Calculations on a Ga atom (bonded to 4 O at 1.83 to 1.95 Å; 2.5 Å from the defect's centre; 5.1 Å into the amorphous InGa3Zn2O8 from the interface) at an O vacancy (charge 0; 4.1 Å into the amorphous InGa3Zn2O8 from the interface) in a stack of a-HfO₂-coated a-InGa₃Zn₂O₈ with PBEsol ΔSCF on HSE06 geometries (remark: atoms' shifts narrowly missed their lab check; one small model of the interface; includes a wider rearrangement of the stack) yield a defect-induced shift in the Ga 2p binding energy of the same atom of 0.15 eV, an initial-state Ga 2p binding energy shift relative to the same atom in the defect-free structure of 0.30 eV and a final-state contribution to the Ga 2p core-level shift relative to the same atom without the defect of -0.15 eV.

Calculations on W substitution for Si at the (112)[1-10] symmetric tilt GB in C11b-type MoSi₂ (one solute per 0.82 nm² of boundary area) with DFT-r2SCAN (remark: not checked against measurements) yield a Rice-Wang change in cleavage work per impurity atom (negative when embrittling), impurity left in place on cleavage of 0.25 eV, a change in work of separation per unit area (solute left in its as-cleaved position) of 0.05 J/m^2 and a free-surface segregation energy ΔE_seg^FS in MoSi₂, relative to the solute on a substitutional bulk site, with the solute where cleavage leaves it (negative = segregation favored) of -2.27 eV.

With r²SCAN-D4//ωB97X-D3(BJ), we obtain for the gas-phase protolysis CoCp(CO)2 + HI → CoI(CO)2 + CpH (remark: the same calculation in ωB97M-V missed its lab check on activation energies) a singlet TS enthalpy relative to isolated reactants (T = 298 K) of 77.2 kJ/mol.

Calculations on an isolated pair of neutral P and Sc atoms (lowest electronic state found, relative to the separate atoms) with scalar-relativistic CCSD(T) (remark: not checked against measurements) yield a V(r = 1.1 Å) of 47.99 eV, a V(r = 1.2 Å) of 30.51 eV, a V(r = 1.4 Å) of 12.74 eV, a V(r = 1.5 Å) of 7.826 eV, a V(r = 1.6 Å) of 4.434 eV and a V(r = 1.8 Å) of -0.054 eV.

Calculations on the surface reaction Ir(CH₂CHCH₂)(ads) + O(ads) → Ir(CH₂CHCH)(ads) + OH(ads) on Ir(111) with optB88-vdW//rev-vdW-DF2 (remark: the same calculation in rev-vdW-DF2 missed its lab check) yield an Ea relative to separately adsorbed reactants of 1.44 eV.

With r²SCAN+rVV10, we obtain for a free-standing wurtzite (P6_3mc) GaN(11-20) slab with 10 cation layers (biaxially strained by -2%, no adsorbates) (remark: not checked against measurements; the k-mesh can miss a band edge) a mean IE of the two faces of 6.00 eV, an EA (average of both surfaces) of 3.81 eV and a calculated energy band gap (counting any surface states) of 2.20 eV.

With PBEsol ΔSCF on r²SCAN+rVV10 geometries, we obtain for a C atom (bonded to 2 H and 2 C) of intact adsorbed (3-dimethylaminopropyl)dimethylindium on clean amorphous InGaZnO₄ (at a coverage of 0.86/nm²) (remark: not checked against measurements; one small patch, and a learned potential made the glass; partly dissociated, with a bond stretched by over 18%; at best metastable, as a reacted form is lower) a core-level C 1s binding-energy shift (relative to C bonded to 2 H and 2 C in gaseous InMe2(dmp)) of 0.36 eV.

With DFT-r2SCAN, we obtain for B-substituted wurtzite AlN (16.7% cation-site substitution) ((0001) thin film, in-plane biaxial strain -3%, one Al₄₀B₈N₄₈ quasirandom supercell, homogeneous ferroelectric switching along the path through the planar h-BN-like configuration) a spontaneous polarization Ps (half the switched charge along c) of 155.6 μC cm⁻².

Calculations on CHCHC(CHC)CHCH on Co(0001) with RPBE//rev-vdW-DF2 (remark: the same calculation in rev-vdW-DF2 missed its lab check) yield a formation energy ΔEf with respect to gaseous CH₄ and H₂ of 10.22 eV.

Calculations on the gas-phase dissociative ionization e⁻ + Te(SiMe3)2 → Te(SiMe3)⁺ + SiMe3 + 2 e⁻ with ωB97M-V//ωB97X-D3(BJ) (remark: not checked against measurements) yield a thermochemical threshold Eth(0 K) of 10.91 eV.

With DFT-r2SCAN, we obtain for an extra Cu atom in amorphous TeO2 (charge -1, mean over cells' lowest sites) (remark: this method missed its lab check; a learned potential made the glass) a dNN of Cu of 1.99 Å.

With DFT-HSE06, we obtain for an O vacancy near the interface of amorphous ZrO2 on amorphous SiO2 (5.6 Å into the amorphous ZrO2 from interface 1, total charge +1, reaction: H in the O vacancy → the vacancy + H on a nearby anion) (remark: one path at one site in one model; the products have a lower arrangement; not checked against measurements) an ETS − EFS of 0.17 eV and an energy of reaction (final minus initial state) of 2.48 eV.

With r²SCAN with HSE06 band edges, we obtain for an interstitial C atom in rutile MgF₂ (at the chemical-potential limit giving the lowest formation energy, Δμ(C) = 0 eV (elemental reference)) (remark: a lower state may be missing; an unsure finite-size correction; not checked against measurements) an energy of formation for net charge +4 with the electron chemical potential at the VBM of -4.55 eV, an energy of formation for net charge +3 with the electron chemical potential at the VBM of -2.60 eV, an energy of formation for net charge +2 with the electron chemical potential at the VBM of -0.74 eV and an energy of formation for net charge -4 with the electron chemical potential at the VBM of 43.21 eV.

Calculations on AlNiZr (space group #189) (crystal structure from r2SCAN) with r²SCAN with spin–orbit coupling yield a resistivity–mean free path product for transport along a, constant-λ approximation of 99.3 ×10⁻¹⁶ Ω m², a ρ₀λ product along c (constant mean free path approximation) of 9.28 ×10⁻¹⁶ Ω m² and a ρ·λ (constant-MFP model, with ρ taken as 3/Tr σ) of 23.5 ×10⁻¹⁶ Ω m².

Calculations on the gas-phase ion-pair formation e⁻ + SiF3(OSiH3) → SiF2(OSiH3)⁺ + F⁻ + e⁻ with r²SCAN-D4//ωB97X-D3(BJ) (remark: not checked against measurements) yield a thermochemical threshold Eth(0 K) of 11.61 eV.

With r²SCAN+rVV10, we obtain for SiCl₄ adsorbed on the clean m-HfO₂(-111) surface (molecular adsorption, coverage 0.76 nm⁻²) (remark: not checked against measurements; at best metastable, as a reacted form is lower in r2SCAN+rVV10) an adsorption energy, defined as E(adsorbate/surface) − E(surface) − E(free adsorbate) of -1.80 eV.

With DFT-r2SCAN, we obtain for TiN (space group Fm-3m) (in uniaxial strain normal to (111), lateral lattice held) (remark: past the first instability in r2SCAN) a length of the most stretched Ti–N bond at 51% tensile strain of 2.527 Å.

Calculations on wurtzite Al0.67Sc0.33N with Gd on 16.7% of the cation sites (stress-free, one quasi-random Al24Sc16Gd8N48 cell) with DFT-HSE06 yield an open-circuit LA velocity along c, vL^D of 7.17 km s⁻¹.

Calculations on the cleavage of adsorbed TaNF₂ into adsorbed TaF₂ and one N adatom on the N-terminated (10-11) face of epsilon-TaN with harmonic transition-state theory on r²SCAN+rVV10//rev-vdW-DF2 (remark: the same calculation in rev-vdW-DF2 missed its lab check on barriers; the saddle has no imaginary mode on a rigid slab) yield a 200 °C forward rate constant, log10(k/s⁻¹) of -3.0, a 300 °C forward rate constant, log10(k/s⁻¹) of -0.2, a 400 °C forward rate constant, log10(k/s⁻¹) of 1.8 and a log₁₀(k_−1/s⁻¹), reverse step, per site with θ = 1 for each reacting adsorbate, T = 300 °C of 8.3.

With r²SCAN+rVV10//rev-vdW-DF2, we obtain for the surface reaction MoOCl₃(ads) + SiH₃(ads) → MoOCl₂(ads) + SiH₃Cl(ads) on Mo(110) (remark: this method puts whole depositions too far uphill) a ΔE of reaction with adsorbates at infinite separation of 0.74 eV.

With a collision-limit estimate on PBE0-D3(BJ), we obtain for the gas-phase reaction WCp(CO)2(NO) → W(CO)2(NO) + Cp (remark: not checked against measurements) a common logarithm of an upper bound on the high-pressure-limit rate constant in s⁻¹ at 200 °C of -39.1, a common logarithm of an upper bound on the high-pressure-limit rate constant in s⁻¹ at 300 °C of -28.6 and a common logarithm of an upper bound on the high-pressure-limit rate constant in s⁻¹ at 400 °C of -21.2.

Calculations on substitutional Nb on the In site in bixbyite In₂O₃ (In(C2) site, q = +2, without phonon-carrier scattering, n_def = 1e20 cm⁻³) with HSE06 (partly with r²SCAN force constants) + T-matrix and Boltzmann transport (remark: the same calculation in r2SCAN missed its lab check on dopants that give free carriers; the defect's scattering is probably a little low) yield a lattice thermal conductivity at 300 K with defect scattering from force-constant changes only of 11.7 W/m-K.

Calculations on interstitial Au in diamond cubic Si (space group Fd-3m) (charge 0, spin 1/2, about Td symmetry, nucleus: Si with 4 Si at 2.35 to 2.36 Å, 9.74 Å from the atom with the most spin, mean of 12 alike) with r²SCAN on HSE06 geometries (remark: this charge is never the stable one; probably depends on the cell's size) yield a spin density integrated over the atom's Voronoi cell of 0.005 electrons.

Calculations on a Zn atom (bonded to 4 O; 1.74 Å from the defect) at an O vacancy (charge +2; the missing O was bonded to 1 In, 1 Ga and 2 Zn; nearest metals Zn at 1.7 Å, Zn at 2.1 Å, Ga at 2.3 Å, In at 2.7 Å and Zn at 3.1 Å) in amorphous In-Ga-Zn oxide (In:Ga:Zn = 1:1:4) with HSE06 on r²SCAN geometries (remark: such values missed their lab check; a learned potential made the glass) yield a ⁶⁷Zn NMR quadrupolar coupling parameter C_Q of 17.9 MHz.